At the PBEsol on HSE06 geometries level, Ga on In's site next to N on O's site in bixbyite In2O3 in Ia-3 (charge +2, spin 1/2, on the In site with 6 O at a mean 2.19 Å, about C1 symmetry, nucleus: In with 5 O at 2.10 to 2.17 Å, 3.04 Å from the atom with the most spin) (remark: the isotropic part lacks core polarization) shows an isotropic part of the ¹¹⁵In hyperfine interaction of 0.53 MHz and an axial component of the ¹¹⁵In hyperfine tensor, (A∥ − a_iso)/2 of 4.97 MHz.